Simulation summary

r²SCAN predicts that CrMoNb₂N₄ (Pm, No. 6) has a lattice constant a of 5.003 Å, a lattice constant b of 2.913 Å and a lattice constant c of 11.15 Å.

r²SCAN predicts that Al₂CoRh (Fm3̄m, No. 225) has a lattice constant a of 5.819 Å.